First-principles data

crystal; symmetry; functional; remark; smallest vertical gap relative to the band gap Eg, both from DD-r2SCANH [eV]
CaAlF5; P21/c; DD-r2SCANH; -; 0.00
In2CuPS2; I-4m2, No. 119; DD-r2SCANH with spin-orbit coupling; -; 0.00
Rb2SrBr4; Cmce; DD-r2SCANH with spin-orbit coupling; -; 0.00
CaWO4; I41/a; DD-r2SCANH with spin-orbit coupling; -; 0.00
Ag2HfTe3; C2/m; DD-r2SCANH with spin-orbit coupling; -; 0.15
SnHg2SiP4; I-4, No. 82; DD-r2SCANH with spin-orbit coupling; -; 0.00
Zn4KP3; R-3m, No. 166; DD-r2SCANH with spin-orbit coupling; -; 0.27
DyNaS2; R-3m, No. 166; DD-r2SCANH; 4f levels left out; 0.92
Zn3SeS2; P3m1, No. 156; DD-r2SCANH with spin-orbit coupling; -; 0.00
Ba2Ta2O7; Imma; DD-r2SCANH with spin-orbit coupling; -; 0.19
CdZn4Te5; P3m1; DD-r2SCANH with spin-orbit coupling; -; 0.00
GaSiTe; R-3m, No. 166; DD-r2SCANH with spin-orbit coupling; -; 0.46